Simulation summary

crystal	case	theory	remark	result
underdense amorphous InGaZnO4 of density 5.24 g/cm³	O atom (bonded to 2 Ga and 1 Zn; 3.57 Å from the defect) at interstitial H (charge +1; as a hydroxyl; nearest metals Zn at 2.4 Å, Zn at 2.4 Å, In at 2.7 Å, In at 2.7 Å and In at 2.7 Å)	r2SCAN	such values missed their lab check; a learned potential made the glass	electric quadrupole coupling constant C_Q of the O-17 nucleus 4.62 MHz; EFG asymmetry parameter η 0.60
α-cristobalite SiO2(101) with 4.9 single silanols per nm²	band of the bend of CH bonded to two C and Hf (mixed with the C-C stretch of CH bonded to two C and Hf; the 3rd highest in wavenumber of 5 such; 2 modes per cell) at the reacting site before the step O-Hf(C5H5)(NMe2)2* → O-HfH(C5H5)(NMe2)* + MeN=CH2 (earlier: HfCp(NMe2)3 binds at O-H and loses NMe2 as HNMe2), 1.6 nm² cell	PBEsol	not checked against measurements	IR band intensity per simulation cell (electric field along the surface normal) 8.8 km/mol
Hf0.5Zr0.5O2 with the monoclinic P21/c crystal structure	clamped to the polar phase's (111) plane at +1% biaxial strain, in its own lowest orientation, one quasi-random Hf16Zr16O64 cell	PBEsol	not checked against measurements	shortest lattice parameter of the pseudocubic cell 4.921 angstrom; bpc (apc ≤ bpc ≤ cpc) 5.076 angstrom; longest pseudocubic lattice constant 5.296 angstrom
cyclo[C(C(CH3)2)CHCHC(CH2)CHCH]* on Ru(0001)	-	optB88-vdW//rev-vdW-DF2	the same calculation in rev-vdW-DF2 missed its lab check on binding energies	harmonic free energy of adsorption at 10 Pa and 200 °C -2.61 eV; harmonic free energy of adsorption at 10 Pa and 300 °C -2.28 eV; harmonic free energy of adsorption at 10 Pa and 400 °C -1.95 eV
aqueous cleavage of the Ga-O bond of Ga(OH)2(H2O)-OIn(OH)2(H2O) (a cluster model of an oxide of In, Ga, Zn or Sn, such as IGZO or ITO) by oxalic acid	3 further explicit waters, etchant at 1 mol/L, a path on which the metal first binds the new group	r2SCAN-D4/SMD//B3LYP-D4	this method missed its lab check; includes the metal's uptake of water; the metal may hold too few waters; forms with a further bridge, which can be much lower, were left out	ΔG(separated reactants → reactant complex) at 25 °C -20.3 kJ/mol; activation free energy from the separated reactants to the first transition state (Ga–O bond formation) at 25 °C 22.4 kJ/mol; Gibbs free energy of the first intermediate (bond intact, new non-water ligand on the metal) relative to the separated reactants at 25 °C -61.8 kJ/mol; G_rel of the 2nd TS (2 H transfers, T = 25 °C, zero at isolated reactants) -38.3 kJ/mol; free energy of intermediate 2, with the bond unbroken and a new non-aqua ligand on the metal centre, relative to the isolated reactants at 25 °C -29.7 kJ/mol; free energy at 25 °C of the third activated complex (cleavage of the Ga-O bond) with the separated reactants taken as zero -15.7 kJ/mol
wz-ZnO	(0001) film at +2% biaxial strain, single domain	LDA	not checked against measurements	piezoelectric constant e33 1.60 C/m²; piezoelectric constant e31 -0.52 C/m²; piezoelectric constant e15 -0.46 C/m²; piezoelectric stress constant e31,f of a clamped thin film -1.44 C/m²
silicon (110), monolayer hydrogen-terminated (one H per top Si atom), after 2.4 H per nm² are replaced by fluorine	1.25 nm² cell	rev-vdW-DF2//r2SCAN+rVV10	r2SCAN+rVV10 missed its lab check on level shifts	change in the vacuum level from the unmodified surface, with potentials aligned deep in the slab 0.42 eV
interstitial F in amorphous In-Zn oxide (In:Zn = 2:1)	at a site where it rests at charge -1 as a fluoride ion, with F bonded to In at 2.17 Å, In at 2.24 Å, Fermi level at the conduction band minimum, against ½F2	HSE06	a learned potential made the glass; not checked against measurements; one site in one model	defect formation energy E^f[X^q] for q = -1 -2.37 eV
4H-SiC (P63mc) with Sb on 0.781% of the Si sites (3.8×10²⁰ cm⁻³)	periodic array of neutral dopants, site beside 4 C (hexagonal), at the undoped r2SCAN lattice, site symmetry 3m, no spin-orbit coupling	r2SCAN	not checked against measurements; another form is close in energy, and other methods may prefer it	M_rms·V_cell for dopant scattering of electrons (q = 1.18 Å⁻¹, states 0.00 eV from Ec) 6 eV Å³
β-Si3N4(0001) with 6.0 OH and 6.0 NH per nm²	reaction O-H* + HfCpCl3 → O-Hf(C5H5)Cl2* + HCl (HfCpCl3 = trichloro(cyclopentadienyl)hafnium), 1.50 nm² cell	HSE06-D3(BJ)//r2SCAN+rVV10	r2SCAN+rVV10 missed its lab check on barriers; the slab has a lower form	TS energy relative to separated reactants -0.18 eV
gaseous Ta(NtBu)(NEtMe)3⁺	doublet, cation of: (tert-butylimido)tris(ethylmethylamido)tantalum (TBTEMT)	ωB97X-D3(BJ)	-	lowest Hirshfeld spin population on one ethylmethylamido ligand 0.00; highest Hirshfeld spin population on one ethylmethylamido ligand 0.79
gaseous Ru(O2CH)	name: (formato)ruthenium	PBE0-D3(BJ)//ωB97X-D3(BJ)	not checked against measurements	ionisation energy (vertical) 8.16 eV; adiabatic ionization potential 7.78 eV; EA (adiabatic) 1.08 eV
the reaction SiH3N(CH3)2* → SiH2N(CH3)2* + H* on Si-terminated Mo3Si(110)	-	r2SCAN+rVV10//rev-vdW-DF2	the same calculation in rev-vdW-DF2 missed its lab check; the top lies below the separated reactants or products	barrier height from the adsorbed reactant to the transition state 0.16 eV; transition-state level on the energy profile, with the gas-phase reactant as zero -2.30 eV
Ir(CO) adsorbed on Ir(111) precovered with 5.8 CO per nm²	1.03 nm² cell	optB88-vdW//rev-vdW-DF2	the same calculation in rev-vdW-DF2 missed its lab check on clean surfaces	formation energy ΔEf with respect to solid iridium and gaseous CH4, H2O and H2 2.31 eV; adsorption energy relative to that on the clean surface (positive = destabilized) 0.19 eV
aqueous cleavage of the Si-H bond of Si(SiH3)(PH2)(OH)-H (a cluster model of silicon with phosphorus) by OH⁻	3 further explicit waters, etchant at 1 mol/L, associative path	DLPNO-CCSD(T)/CBS//B3LYP-D4 plus ωB97M-V/SMD solvation	this method missed its lab check	Gibbs energy ΔG of the post-reactive complex relative to the reactants at infinite separation (25 °C) -91.5 kJ/mol
non-crystalline Ga2O3	O atom (bonded to 3 Ga; 2.89 Å from the defect) at interstitial H (charge -1; as H on metal; nearest metals Ga at 1.7 Å, Ga at 1.8 Å, Ga at 2.6 Å, Ga at 3.2 Å and Ga at 3.4 Å)	r2SCAN	not checked against measurements; a learned potential made the glass; usually not the lowest form at this charge; without the cell's charged background, about 0.2 eV higher per unit of positive charge; with the core hole its sign may differ	initial-state oxygen 1s core-electron binding energy minus its mean value in the film without defects -0.65 eV; initial-state oxygen 1s core-electron binding energy minus that of the same atom without the defect -0.18 eV